CH3OH* → CH3* + OH* on Mo(110) precovered with 10.7 F atoms/nm², 1.12 nm² of surface per periodic cell
functional: harmonic transition-state theory on optB88-vdW//rev-vdW-DF2
remark: the same calculation in rev-vdW-DF2 missed its lab check on clean surfaces' barriers; the layer has a lower arrangement that the search missed; counts from the reactant's rearranged layer; the top may be too high, as its layer is in a higher form than the reactant's
log10 of the reverse rate constant in s⁻¹ at 300 °C, per site at unit coverages: -7.1